Calculated properties

crystal & space group & system & lab value & functional & remark & ΔH$_{f}$ [eV/atom] \\
\hline
cubic ordered AlAs$_{0.75}$P$_{0.25}$ & Pm$\bar{3}$m, cubic & - & - & PET-OMat-S (machine-learned potential) & - & -0.2 \\
hexagonal AgCNaO$_{3}$ & P6$_{3}$/mmc, hexagonal & - & - & DFT-r2SCAN & - & -1.4 \\
cubic Ti$_{4}$PdPt$_{3}$Sn$_{4}$ intermetallic & P$\bar{4}$3m, cubic & - & - & DFT-r2SCAN & - & -0.9 \\
rhombohedral LiNaNbO$_{6}$Ta & R3, rhombohedral & - & - & DFT-PBEsol & doubtful: it includes the strain energy of another functional's geometry & -2.7 \\
Sc3InN4 & Pmmm & - & - & DFT-PBE & doubtful: it includes the strain energy of another functional's geometry & -1.3 \\
monoclinic ScInTa$_{2}$O$_{8}$ (scandium indium tantalum oxide) & Cm, monoclinic & - & - & DFT-PBEsol & - & -2.7 \\
trigonal ordered In$_{0.5}$Ga$_{0.5}$Se & P$\bar{3}$m1, trigonal & freestanding sheet, 1-layer & - & PBEsol+D3(BJ) & doubtful: it includes the strain energy of another functional's geometry & -0.4 \\
tetragonal potassium tetrachloropalladate(II) (K$_{2}$PdCl$_{4}$) & P4/mmm, tetragonal & - & formation enthalpy = -259 kcal/mol & PET-OMat-S (machine-learned potential) & - & -1.6 \\